Computed values

Formula	System	Method	Remark	⁷¹Ga quadrupolar coupling constant C_Q [MHz]	Quadrupolar asymmetry parameter η_Q
amorphous InGaZnO4 cooled from the melt at 270 K/ps	Ga atom (bonded to 4 O at 1.80 to 1.91 Å) (the higher in coupling of 2 such), defect-free, quenched sample 7	r2SCAN	such values missed their lab check; a learned potential made the glass	24.0	0.85